| compound | symmetry | case | functional | result |
|---|---|---|---|---|
| MgO | Fm-3m | interstitial B, charge +3 | HSE | radial distance R of the 4 nearest O atoms from B 1.49 Å; B–O stretching force constant for the 4 nearest O neighbors 8.6 eV/Å²; radial distance R of the 4 nearest Mg atoms from B 2.16 Å; B–Mg stretching force constant for the 4 nearest Mg neighbors 8.7 eV/Å² |
| indium gallium zinc oxide (ZnInGaO₄) | R3m | B-for-In substitution (B_{In}), host modeled as ordered, neutral charge state, relaxed off-site geometry similar to B_i + neighboring vacancy | r²SCAN | B–O distance for the 3 nearest O atoms among the neighbors of B and of its initial site 1.42 Å; spring constant for stretching between boron and each of the 3 closest oxygen atoms adjacent to it or to its initial position 15.7 eV/Å²; d(B–O) for the 4th–6th nearest O atoms among those neighbouring B or its original site 3.00 Å; longitudinal spring constant between boron and its 4th through 6th nearest oxygen atoms among the neighbors of its relaxed and initial positions -0.9 eV/Å² |
| wurtzite BeO | P63mc | B on Be's site, charge +1 | r²SCAN | radial distance R of the 3 nearest O atoms from B 1.51 Å; B–O stretching force constant for the 3 nearest O neighbors 7.4 eV/Å²; 4th shortest B–O interatomic distance 1.51 Å; B–O stretching force constant for the 4th nearest O atom 7.0 eV/Å² |